First-principles data

Mg2Sn2AsP3 (C2) | HSE06 | ε_∞: 8.12 | RI: 2.85 | birefringence δ: 0.095 | normal-incidence reflectivity from ε_∞: 0.231 | electronic polarisability: 34.1 Å³ per formula unit
SrSiN2 (P21/c) | HSE06 | ε_∞: 4.27 | RI: 2.07 | birefringence δ: 0.047 | normal-incidence reflectivity from ε_∞: 0.121 | electronic polarisability: 6.86 Å³ per formula unit
CaAg(SeO3)2 (C2/c) | r²SCAN and HSE06 | ε_∞: 3.84 | lattice contribution to the permittivity ε_latt: 4.16 | RI: 1.96 | birefringence δ: 0.464 | normal-incidence reflectivity from ε_∞: 0.105 | electronic polarisability: 17.7 Å³ per formula unit
CdP2O6 (C2/c) | HSE06 | ε_∞: 2.52 | RI: 1.59 | birefringence δ: 0.019 | normal-incidence reflectivity from ε_∞: 0.052 | electronic polarisability: 9.85 Å³ per formula unit
alpha-AlF3 (R-3c) | r²SCAN | ε_∞: 1.93 | lattice contribution to the permittivity ε_latt: 2.83 | RI: 1.39 | birefringence δ: 0.001 | normal-incidence reflectivity from ε_∞: 0.026 | electronic polarisability: 2.42 Å³ per formula unit [observed: refractive index = 1.385]
strontium bismuth indium oxide (Sr2BiInO6) (P21/c) | r²SCAN | ε_∞: 4.80 | lattice contribution to the permittivity ε_latt: 12.3 | RI: 2.19 | birefringence δ: 0.011 | normal-incidence reflectivity from ε_∞: 0.139 | electronic polarisability: 19.0 Å³ per formula unit
gallium tantalum oxide (GaTaO4) (Cmmm) | r²SCAN | ε_∞: 4.68 | lattice contribution to the permittivity ε_latt: 38.8 | RI: 2.16 | birefringence δ: 0.295 | normal-incidence reflectivity from ε_∞: 0.135 | electronic polarisability: 8.58 Å³ per formula unit
BaV2(P2O7)2 (C2/c) | r²SCAN+U and HSE06 | ε_∞: 2.95 | lattice contribution to the permittivity ε_latt: 6.18 | RI: 1.72 | birefringence δ: 0.031 | normal-incidence reflectivity from ε_∞: 0.070 | electronic polarisability: 24.9 Å³ per formula unit